Computed values

| Crystal | System | Method | Remark | Longitudinal surface stress along the 5.20 Å edge of the surface cell (negative if compressive) [N/m] | Tension-positive surface stress at right angles to the cell's 5.20 Å side [N/m] | Absolute value of the shear surface stress τxy with x parallel to the 5.20 Å lattice vector [N/m] |
|---|---|---|---|---|---|---|
| wurtzite ZnO (11-20) slab model (space group P63mc, 10 cation layers, no substrate) | 1 H2O(ads) per side per cell, cell area 29 Å² | r2SCAN+rVV10 | not checked against measurements | 0.36 | 1.00 | 0.00 |